Computed values

hybrid DFT (HSE06) gives the Cr_B defect in hexagonal BN a shortest Cr–N bond length, q = +1 of 1.77 angstrom, a Cr displacement from the ideal lattice site, charge state +1 of 1.00 angstrom, a shortest Cr–N bond length, q = 0 of 1.83 angstrom, a Cr displacement from the ideal lattice site, charge state 0 of 1.05 angstrom, a shortest Cr–N bond length, q = -1 of 1.90 angstrom and a Cr displacement from the ideal lattice site, charge state -1 of 1.10 angstrom.
hybrid DFT (HSE06) predicts that the Cr_Al defect in wurtzite AlN (P6_3mc) has a shortest Cr–N bond length, q = -2 of 2.11 angstrom and a Cr displacement from the ideal lattice site, charge state -2 of 0.11 angstrom.
DFT (r2SCAN) gives the Cr_In defect in Al7InN8 (Cm) (ordered phase of the alloy) a shortest Cr–N bond length, q = 0 of 1.95 angstrom, a Cr displacement from the ideal lattice site, charge state 0 of 0.05 angstrom, a shortest Cr–N bond length, q = -1 of 2.02 angstrom and a Cr displacement from the ideal lattice site, charge state -1 of 0.10 angstrom.
DFT (r2SCAN) gives the Cr_Si defect in alpha-Si3N4 (P31c) (Wyckoff 6c, CN = 4 (N), d_avg = 1.74 Å) a shortest Cr–N bond length, q = -2 of 1.97 angstrom and a Cr displacement from the ideal lattice site, charge state -2 of 0.11 angstrom.
hybrid DFT (HSE06) gives the Cr_i defect in anosovite-type Ta3N5 a shortest Cr–N bond length, q = +6 of 1.67 angstrom, a shortest Cr–N bond length, q = +3 of 2.05 angstrom, a shortest Cr–N bond length, q = +2 of 2.16 angstrom and a shortest Cr–N bond length, q = +1 of 2.07 angstrom.
DFT (r2SCAN) predicts that Cr on Y's site in YAl3N4 (Cm) (an ordered alloy) has a shortest Cr–N bond length, q = -1 of 2.04 angstrom and a Cr displacement from the ideal lattice site, charge state -1 of 0.10 angstrom.
DFT (r2SCAN) gives the Cr_i defect in wurtzite GaN a shortest Cr–N bond length, q = +3 of 2.02 angstrom, a shortest Cr–N bond length, q = +2 of 2.03 angstrom, a shortest Cr–N bond length, q = +1 of 2.03 angstrom and a shortest Cr–N bond length, q = 0 of 1.96 angstrom.
DD-RSH-CAM gives the Cr_Ga defect in Al7GaN8 (Cm) (ordered phase of the alloy) a shortest Cr–N bond length, q = -2 of 2.15 angstrom and a Cr displacement from the ideal lattice site, charge state -2 of 0.08 angstrom.